compound; space group; system; functional; remark; result
orthorhombic LaYPd2; Amm2, #38; -; PBEsol; -; "lowest optical phonon frequency at Γ (imaginary shown as negative) 78.38 cm-1; λ_ep 0.315; average distance an electron travels between collisions at 300 K 6.927 nm"
inverse Heusler Mn2RuSn; -; -1.5% biaxial strain in the (111) plane; HSE06; -; "density of states within about 0.2 eV of the Fermi energy 0.271 states/eV per atom; spin polarisation in the vicinity of the Fermi level 52.21 %; maximum spin magnetic moment on a single atom 4.192 μ_B; strain energy 7.015 meV/atom; average in-plane stress (tensile positive) -4.826 GPa"
monoclinic Ta2NbAsP2; Cc, #9; -; GAM; -; "S-wave velocity of the polycrystalline material 3.367 km s⁻¹; θ_D from the mean sound velocity 446.9 K"
Cu2GaAlOSe3; P1; -; r2SCAN+D3(BJ)-ATM; doubtful; reciprocal of the direction-averaged inverse hole effective mass 0.499 m₀